Calculated properties

rhombohedral GaInO₄Zn [R3m], As atom occupying an O lattice site (As_O), lattice site of multiplicity 3 and Wyckoff letter a, bonded to 1 Ga and 3 Zn, bond lengths averaging 1.98 Å / HSE06 (remark: the host's gap may be too narrow; not checked against measurements) / trap level Et − Ev (0/−): 2.52 eV / trap depth Ec − Et (0/−): 0.52 eV